Relaxed structures from a DFT study of Be on In's site at the P core of the perfect 60° dislocation in InP (F-43m)

They can include metastable forms and reference structures, such as a clean host or a free molecule. Learned potentials proposed many of the starting structures, and made any amorphous part.

The defect in the dipole's cell (BeIn287P288, net moment 1 μB), relaxed in r2SCAN:
576
Lattice="19.6787 -20.5315 -0.9592 23.5939 20.5315 0.4259 0 0 16.707" pbc="T T T"
P 23.932 -3.85 -0.059
In 19.055 -2.977 -0.062
In 26.344 -2.991 -0.053
P 16.711 -3.882 0.043
P 21.713 -7.261 0.125
P 29.093 -7.191 0.139
In 24.119 -6.412 0.093
P 31.579 -3.567 0.094
P 21.517 -17.539 0.207
In 23.98 -16.69 0.184
P 24.141 -14.115 0.217
In 26.581 -13.268 0.226
P 26.644 -10.679 0.191
In 21.78 -9.824 0.2
In 29.077 -9.806 0.218
In 16.906 -6.425 0.208
In 31.521 -6.224 0.194
In 16.809 -16.682 0.271
P 16.949 -14.127 0.339
In 19.345 -13.243 0.263
P 19.378 -10.685 0.262
In 14.622 -9.856 0.4
P 14.55 -7.325 0.409
In 11.996 -3.247 0.412
In 34.212 -2.888 0.41
P 12.24 -10.711 0.539
In 9.796 -6.64 0.641
P 42.149 -0.465 0.581
In 37.475 0.439 0.618
P 7.372 -7.304 0.737
P 35 -0.408 0.698
P 9.7 -4.145 0.774
In 5.387 -2.967 0.823
P 38 2.961 0.772
In 33.446 4.074 0.944
In 35.856 7.305 0.893
P 33.437 6.579 1.005
P 6.066 -0.459 1.106
In 1.33 0.458 1.095
P 31.09 3.187 1.071
In 30.996 10.709 1.095
In 8.565 0.386 1.165
P 9.218 2.894 1.182
In 28.657 7.358 1.175
P 28.609 9.879 1.205
In 11.788 3.643 1.312
P 11.772 6.273 1.264
P 26.309 6.424 1.304
In 14.193 7.22 1.327
P 14.212 9.833 1.259
P 21.488 9.815 1.343
In 16.651 10.68 1.326
In 23.887 10.699 1.307
P 16.735 13.263 1.327
P 23.955 13.252 1.344
In 26.351 14.158 1.29
In 26.447 3.88 1.358
P 19.116 6.392 1.384
In 21.522 7.255 1.371
In 19.187 14.098 1.364
P 19.432 16.659 1.428
P 26.558 16.703 1.378
In 21.906 17.542 1.416
P 14.9 -0.542 1.496
P 16.857 2.959 1.45
P 24.106 2.959 1.47
In 19.268 3.828 1.476
In 17.263 0.408 1.63
P 22.16 -0.466 1.725
P 29.321 -0.42 1.716
In 24.525 0.427 1.713
P 20.279 -3.854 2.047
In 22.662 -2.992 2.005
In 31.421 0.862 2.024
P 27.681 -3.805 2.071
In 15.474 -3.02 2.095
In 30.124 -2.895 2.12
P 25.376 -7.25 2.193
In 20.489 -6.407 2.208
In 27.799 -6.383 2.21
P 17.939 -17.572 2.348
In 20.36 -16.664 2.301
P 20.525 -14.104 2.344
In 22.946 -13.249 2.307
P 22.995 -10.679 2.288
P 30.279 -10.719 2.322
In 25.415 -9.826 2.273
P 18.108 -7.276 2.298
P 32.736 -7.157 2.306
In 15.805 -13.237 2.439
In 18.189 -9.825 2.355
P 15.806 -10.697 2.478
In 13.352 -6.492 2.508
In 35.211 -6.384 2.453
P 13.189 -3.963 2.508
P 35.407 -3.806 2.503
In 11.039 -9.905 2.641
In 37.933 -2.993 2.562
P 11.001 -7.395 2.713
P 38.571 -0.483 2.697
In 41.027 0.428 2.676
In 34.048 0.69 2.828
In 6.28 -6.432 2.87
In 8.749 -3.182 2.929
In 36.949 3.925 2.874
P 6.348 -3.894 2.962
P 34.553 3.173 3.012
P 37.01 6.452 2.968
In 32.252 7.394 3.105
P 2.468 -0.431 3.179
In 4.943 0.445 3.202
P 5.485 2.982 3.241
In 29.915 4.054 3.171
P 32.203 9.908 3.171
P 9.54 -0.742 3.258
In 7.988 3.79 3.272
P 8.106 6.376 3.279
P 29.865 6.562 3.251
In 10.564 7.195 3.342
In 27.443 10.732 3.309
In 13.007 10.75 3.334
P 13.143 2.854 3.407
P 15.455 6.378 3.43
In 25.114 7.283 3.397
P 17.865 9.816 3.421
P 25.067 9.831 3.39
In 20.287 10.671 3.432
P 27.478 13.267 3.372
In 22.789 14.115 3.44
In 13.586 0.282 3.494
P 27.645 3.012 3.452
In 15.561 3.795 3.51
In 22.896 3.841 3.547
P 22.735 6.395 3.462
In 17.879 7.241 3.464
P 20.37 13.235 3.453
P 23.026 16.671 3.515
In 25.453 17.585 3.478
P 20.515 2.966 3.583
P 18.533 -0.457 3.763
P 25.759 -0.472 3.836
In 20.911 0.423 3.776
In 28.076 0.501 3.767
P 23.933 -3.851 4.118
In 19.036 -2.978 4.108
In 26.345 -2.991 4.123
P 16.687 -3.877 4.211
P 21.714 -7.264 4.302
P 29.094 -7.188 4.317
In 24.119 -6.413 4.269
P 31.582 -3.565 4.271
P 21.521 -17.537 4.384
In 16.812 -16.684 4.446
In 23.981 -16.672 4.377
P 24.142 -14.102 4.399
In 26.585 -13.266 4.407
In 19.348 -13.244 4.439
P 19.38 -10.687 4.438
P 26.646 -10.677 4.369
In 21.783 -9.828 4.377
In 29.078 -9.802 4.398
In 16.899 -6.419 4.383
In 31.522 -6.222 4.372
P 11.431 -0.638 4.402
P 16.952 -14.129 4.514
In 14.616 -9.847 4.575
P 14.542 -7.315 4.586
In 12.042 -3.093 4.638
In 34.218 -2.889 4.586
P 12.234 -10.701 4.716
In 9.813 -6.614 4.826
P 42.154 -0.466 4.756
In 37.476 0.437 4.792
P 7.398 -7.318 4.948
P 35.002 -0.409 4.872
P 38.003 2.958 4.947
P 9.782 -4.123 4.99
In 5.357 -2.945 5.111
In 33.444 4.083 5.121
In 35.852 7.313 5.069
P 31.089 3.191 5.249
P 33.432 6.59 5.182
P 6.053 -0.458 5.306
In 8.575 0.383 5.322
In 1.339 0.459 5.274
In 31.01 10.698 5.286
P 9.217 2.896 5.366
P 11.774 6.26 5.439
In 28.658 7.359 5.354
P 14.211 9.831 5.437
P 28.615 9.881 5.386
In 11.791 3.616 5.47
In 26.447 3.88 5.535
P 26.31 6.424 5.482
In 14.189 7.216 5.503
In 21.522 7.254 5.549
P 21.487 9.814 5.521
In 16.649 10.677 5.504
In 23.886 10.695 5.486
P 23.953 13.25 5.524
P 16.731 13.261 5.506
In 19.181 14.095 5.545
In 26.348 14.151 5.477
P 16.859 2.96 5.628
P 24.106 2.959 5.648
P 19.117 6.393 5.562
P 19.416 16.657 5.611
P 26.545 16.699 5.568
In 21.879 17.545 5.613
P 14.929 -0.548 5.674
In 19.267 3.829 5.653
In 17.271 0.412 5.817
P 22.156 -0.464 5.901
P 29.321 -0.417 5.893
In 24.522 0.426 5.889
P 20.274 -3.852 6.214
P 27.681 -3.803 6.248
In 22.658 -2.992 6.177
In 31.422 0.865 6.198
In 15.485 -3.012 6.292
In 30.124 -2.893 6.296
P 25.376 -7.249 6.37
In 20.487 -6.406 6.381
In 27.798 -6.382 6.388
P 17.94 -17.573 6.524
In 20.361 -16.664 6.479
P 20.525 -14.104 6.521
In 22.947 -13.25 6.494
P 22.995 -10.679 6.468
P 30.279 -10.723 6.498
In 18.188 -9.824 6.528
In 25.415 -9.826 6.451
P 18.106 -7.275 6.47
P 32.735 -7.159 6.484
In 15.806 -13.237 6.611
P 15.806 -10.698 6.647
In 35.21 -6.385 6.633
In 13.349 -6.478 6.689
P 13.201 -3.956 6.707
P 35.406 -3.806 6.684
In 11.038 -9.896 6.824
In 37.932 -2.994 6.75
P 11.001 -7.387 6.902
P 38.57 -0.484 6.873
In 41.025 0.427 6.85
In 34.049 0.689 7.001
In 36.95 3.924 7.047
In 6.283 -6.427 7.066
In 8.753 -3.173 7.118
P 37.011 6.451 7.139
P 6.352 -3.893 7.217
P 34.555 3.172 7.184
In 29.915 4.057 7.35
In 32.252 7.398 7.291
P 2.458 -0.43 7.364
In 4.932 0.441 7.402
P 5.483 2.978 7.425
P 29.866 6.565 7.43
P 32.205 9.911 7.369
P 9.521 -0.729 7.454
In 7.987 3.784 7.455
P 8.106 6.373 7.46
In 10.566 7.187 7.515
In 13.006 10.748 7.511
In 27.445 10.734 7.489
In 13.555 0.265 7.634
P 13.138 2.845 7.577
P 27.645 3.014 7.63
P 15.453 6.374 7.606
P 22.736 6.397 7.64
In 17.876 7.239 7.641
In 25.115 7.285 7.575
P 17.864 9.814 7.598
P 25.068 9.833 7.568
In 20.287 10.67 7.611
P 20.369 13.234 7.632
P 27.481 13.268 7.554
In 22.789 14.115 7.623
In 15.553 3.788 7.684
In 22.896 3.843 7.724
P 23.024 16.67 7.697
In 25.45 17.585 7.68
P 20.515 2.968 7.761
P 18.541 -0.457 7.947
In 28.076 0.502 7.943
P 25.758 -0.471 8.012
In 20.915 0.426 7.957
P 23.93 -3.849 8.292
In 19.05 -2.977 8.286
In 26.342 -2.989 8.299
In 24.117 -6.411 8.445
P 16.708 -3.881 8.392
P 31.579 -3.567 8.448
P 26.644 -10.68 8.547
P 21.711 -7.26 8.477
P 29.093 -7.192 8.494
In 31.52 -6.224 8.548
P 21.517 -17.539 8.562
In 16.811 -16.684 8.621
In 23.983 -16.694 8.571
P 24.142 -14.117 8.582
In 26.582 -13.27 8.584
In 19.346 -13.243 8.615
P 19.378 -10.685 8.613
In 21.78 -9.823 8.552
In 29.078 -9.807 8.574
In 16.905 -6.422 8.56
P 11.412 -0.629 8.593
P 16.951 -14.129 8.687
In 14.621 -9.853 8.747
P 14.551 -7.324 8.755
In 12.023 -3.087 8.824
In 34.213 -2.888 8.763
P 12.241 -10.709 8.888
P 42.141 -0.464 8.935
In 9.803 -6.594 9.008
P 35.001 -0.409 9.047
In 37.477 0.438 8.969
P 38.002 2.96 9.122
P 7.385 -7.286 9.162
P 9.755 -4.106 9.203
In 35.856 7.307 9.243
In 33.447 4.074 9.295
In 5.379 -2.964 9.393
P 31.09 3.186 9.423
P 33.438 6.579 9.356
P 6.044 -0.459 9.501
In 8.559 0.375 9.525
In 1.32 0.459 9.454
In 28.66 7.366 9.533
In 31.004 10.727 9.479
P 9.209 2.889 9.553
In 11.783 3.606 9.637
P 11.773 6.253 9.614
P 14.211 9.828 9.614
P 28.617 9.888 9.567
In 26.448 3.884 9.713
P 19.116 6.391 9.739
P 26.313 6.428 9.66
In 14.186 7.213 9.677
In 21.521 7.255 9.726
P 21.489 9.815 9.698
In 16.649 10.677 9.682
In 23.887 10.699 9.664
P 16.734 13.261 9.684
P 23.956 13.252 9.703
In 19.185 14.097 9.726
In 26.352 14.157 9.662
P 14.915 -0.553 9.847
P 16.854 2.957 9.804
P 24.107 2.961 9.825
In 19.262 3.827 9.83
P 19.429 16.658 9.795
P 26.553 16.7 9.757
In 21.902 17.541 9.81
In 17.258 0.407 9.991
P 22.16 -0.463 10.08
P 29.32 -0.419 10.069
In 24.525 0.429 10.067
P 20.278 -3.851 10.397
P 27.679 -3.804 10.423
In 22.662 -2.99 10.357
In 31.423 0.861 10.375
P 25.375 -7.248 10.545
In 15.497 -3.007 10.461
In 30.122 -2.894 10.473
P 22.992 -10.675 10.642
In 25.413 -9.825 10.627
In 20.488 -6.404 10.56
In 27.797 -6.383 10.564
P 17.936 -17.57 10.702
In 20.358 -16.665 10.656
P 20.523 -14.104 10.697
In 22.943 -13.244 10.664
P 30.278 -10.73 10.675
In 18.189 -9.823 10.707
P 18.108 -7.273 10.65
P 32.734 -7.162 10.66
In 15.807 -13.241 10.787
P 15.809 -10.702 10.822
In 35.208 -6.386 10.808
In 13.355 -6.498 10.856
P 13.226 -3.978 10.858
P 35.401 -3.807 10.859
In 37.925 -2.992 10.922
In 11.044 -9.908 10.993
In 41.024 0.43 11.032
P 11.007 -7.402 11.065
P 38.568 -0.483 11.051
In 34.049 0.687 11.178
In 36.95 3.923 11.224
In 6.267 -6.326 11.27
In 8.673 -3.183 11.332
P 37.011 6.449 11.316
P 34.555 3.169 11.361
P 2.433 -0.429 11.535
In 29.916 4.052 11.524
In 32.255 7.384 11.461
P 32.213 9.895 11.535
P 6.254 -3.8 11.598
In 4.916 0.379 11.619
P 5.479 2.934 11.616
In 7.972 3.779 11.635
P 8.101 6.367 11.637
P 29.866 6.559 11.605
P 9.533 -0.755 11.656
In 10.562 7.179 11.689
P 25.074 9.84 11.745
In 13.004 10.745 11.686
In 27.449 10.751 11.669
P 27.49 13.283 11.738
In 13.555 0.27 11.814
P 13.131 2.843 11.753
P 27.645 3.012 11.806
P 15.451 6.372 11.782
P 22.738 6.4 11.816
In 17.876 7.239 11.818
In 25.116 7.292 11.752
P 17.867 9.814 11.775
In 20.29 10.673 11.789
P 20.378 13.237 11.81
In 22.799 14.122 11.807
P 20.516 2.969 11.936
In 15.55 3.788 11.86
In 22.897 3.846 11.901
P 23.066 16.673 11.89
In 25.519 17.566 11.913
P 18.54 -0.457 12.12
In 20.915 0.426 12.134
In 28.077 0.501 12.12
P 25.759 -0.472 12.19
P 23.933 -3.85 12.47
In 19.049 -2.976 12.466
In 26.344 -2.99 12.476
In 24.118 -6.412 12.622
P 16.703 -3.874 12.576
P 31.579 -3.567 12.624
P 21.515 -17.536 12.74
In 23.976 -16.676 12.727
P 26.643 -10.677 12.723
In 21.78 -9.823 12.73
In 29.077 -9.806 12.748
P 21.712 -7.261 12.655
P 29.092 -7.192 12.669
In 16.905 -6.417 12.739
In 31.52 -6.224 12.724
In 16.809 -16.682 12.8
P 24.138 -14.105 12.752
In 26.58 -13.266 12.758
In 19.345 -13.244 12.792
P 19.378 -10.686 12.791
P 11.422 -0.663 12.772
P 16.95 -14.127 12.867
In 14.624 -9.864 12.923
P 14.556 -7.334 12.926
In 34.212 -2.889 12.94
In 12.059 -3.116 12.959
P 12.241 -10.712 13.065
P 42.143 -0.465 13.115
In 37.475 0.438 13.147
In 9.811 -6.63 13.174
P 35 -0.409 13.226
P 7.396 -7.321 13.299
P 9.809 -4.143 13.335
P 38.001 2.96 13.3
In 35.855 7.304 13.42
Be 5.379 -3.004 13.471
In 33.447 4.072 13.473
P 33.437 6.577 13.533
P 5.955 -0.736 13.646
In 8.364 0.324 13.628
In 1.327 0.459 13.636
P 31.09 3.185 13.6
In 31.008 10.701 13.636
P 9.171 2.828 13.719
In 28.658 7.359 13.707
P 28.616 9.879 13.739
In 11.747 3.58 13.801
P 11.763 6.235 13.79
P 26.311 6.424 13.835
P 14.207 9.822 13.789
In 23.904 10.725 13.838
In 26.394 14.255 13.83
In 26.447 3.881 13.888
P 19.121 6.397 13.914
In 14.179 7.204 13.85
In 21.527 7.265 13.901
P 21.504 9.828 13.873
In 16.646 10.674 13.857
P 16.731 13.258 13.859
P 24.001 13.283 13.876
In 19.182 14.095 13.899
P 26.829 16.78 13.916
P 14.911 -0.543 14.037
P 16.857 2.959 13.979
P 24.106 2.959 14.001
In 19.268 3.832 14.005
P 19.418 16.657 13.966
In 21.886 17.541 13.969
P 29.321 -0.42 14.246
In 17.268 0.407 14.165
In 24.525 0.427 14.243
P 22.16 -0.465 14.256
In 22.663 -2.992 14.534
P 20.28 -3.852 14.574
P 27.68 -3.805 14.601
In 30.122 -2.895 14.65
In 31.422 0.86 14.554
P 25.375 -7.248 14.723
In 20.489 -6.405 14.738
In 27.798 -6.383 14.74
In 15.501 -3 14.653
In 20.356 -16.663 14.833
In 22.942 -13.244 14.841
P 22.992 -10.675 14.82
P 30.278 -10.728 14.849
In 25.413 -9.824 14.803
P 18.108 -7.276 14.826
P 32.734 -7.161 14.836
P 17.935 -17.569 14.88
P 20.522 -14.103 14.875
In 18.189 -9.825 14.884
In 15.806 -13.239 14.967
P 15.807 -10.7 15.005
In 13.362 -6.523 15.028
In 35.208 -6.386 14.984
P 13.232 -4.001 15.019
P 35.401 -3.807 15.036
In 37.925 -2.992 15.098
In 11.042 -9.915 15.172
P 11.008 -7.409 15.246
P 38.567 -0.482 15.229
In 41.023 0.431 15.207
P 6.227 -3.817 15.285
In 6.257 -6.356 15.375
In 8.651 -3.237 15.401
In 34.049 0.687 15.357
In 36.95 3.923 15.403
P 34.555 3.17 15.54
P 37.011 6.45 15.495
In 32.254 7.383 15.638
P 9.416 -0.768 15.747
P 2.456 -0.434 15.719
In 4.941 0.395 15.677
In 29.915 4.051 15.701
P 32.21 9.893 15.708
P 5.481 2.945 15.76
In 7.974 3.778 15.789
P 8.101 6.366 15.81
P 29.865 6.558 15.782
In 27.442 10.742 15.835
P 13.129 2.898 15.941
In 10.56 7.183 15.86
In 25.114 7.288 15.926
P 17.869 9.819 15.95
P 25.068 9.835 15.919
In 13.005 10.746 15.862
P 27.478 13.271 15.897
In 25.528 17.565 15.947
In 13.664 0.39 16.033
P 27.645 3.01 15.982
In 15.573 3.809 16.038
P 15.454 6.385 15.958
P 22.736 6.398 15.992
In 17.883 7.245 15.993
In 20.292 10.675 15.96
P 20.38 13.239 15.981
In 22.802 14.124 15.962
P 23.073 16.674 16.03
P 20.516 2.968 16.112
In 22.897 3.844 16.076
P 18.541 -0.459 16.296
In 20.917 0.426 16.31
In 28.076 0.499 16.297
P 25.759 -0.473 16.366
P 11.437 -0.837 16.455
